Calculated properties

r²SCAN+rVV10 gives a (100)-oriented TiO2/SnO2 superlattice in the rutile structure (alternating 5 and 1 cation layers, stress-free, space group P2/m) (remark: not checked against measurements; the rutile cell can't hold a distortion that may lower it) a normalised weight w_O at the valence band edge of 0.98, a fraction of Ti character at the bottom of the conduction band of 0.92 and a fraction of O character at the bottom of the conduction band of 0.05.